collision theory for hard spheres 5 Å across gives the vapor-phase reaction of the trimethylenemethane complex Ru(TMM)(CO)₂ with SiHCl₃ yielding RuH(SiCl₃)(TMM)(CO)₂ (tmm: trimethylenemethane) (remark: not checked against measurements; no saddle was found, and the real rate may be far lower; may be far slower at low pressure) a log10 of an upper bound on the rate constant in cm³ molecule⁻¹ s⁻¹ (100 °C, high-pressure limit) of -9.6, a log10 of an upper bound on the rate constant in cm³ molecule⁻¹ s⁻¹ (200 °C, high-pressure limit) of -9.6, a log10 of an upper bound on the rate constant in cm³ molecule⁻¹ s⁻¹ (300 °C, high-pressure limit) of -9.5 and a log10 of an upper bound on the rate constant in cm³ molecule⁻¹ s⁻¹ (400 °C, high-pressure limit) of -9.5.